Calculated properties

In2Ga2AlSb5 (F222) by PBEsol0 (remark: doubtful: it includes the strain energy of another functional's geometry) -> energy relative to the C2 ordering -2.093 meV/atom
ordered NbAs$_{0.25}$P$_{0.75}$ (Cc), Cc order with 50% unlike pairs by DFT-PBE -> energy relative to the C2 ordering -1.281 meV/atom
TaNbP2 (Pc), Pc order with 75% unlike pairs by PET-OMAD-S (machine-learned potential) -> energy relative to the C2 ordering 0.210 meV/atom
LuYSi$_{2}$O$_{7}$ (C2/m) by hybrid DFT (HSE06) (remark: doubtful: it includes the strain energy of another functional's geometry) -> energy relative to the C2 ordering 0.038 meV/atom
Nb$_{3}$AsP$_{2}$ (Cc) by DFT (LDA) -> energy relative to the C2 ordering 1.615 meV/atom
ordered LiTa$_{0.5}$Nb$_{0.5}$O$_{3}$ (C2/m) by RPBE (remark: doubtful: it includes the strain energy of another functional's geometry) -> energy relative to the C2 ordering -0.977 meV/atom
ordered TiSi$_{0.5}$Ge$_{1.5}$ (C222) by revTPSS (remark: doubtful: it includes the strain energy of another functional's geometry) -> energy relative to the C2 ordering -2.533 meV/atom
ordered AgGaSe$_{0.5}$S$_{1.5}$ (Cm), P1 order with 67% unlike pairs by MACE-MPA-0 (machine-learned potential) -> energy relative to the C2 ordering 29.58 meV/atom
ordered Sn$_{0.5}$Ge$_{0.5}$Te (C2/m), C2/m order by WC (remark: doubtful: it includes the strain energy of another functional's geometry) -> energy relative to the C2 ordering 1.701 meV/atom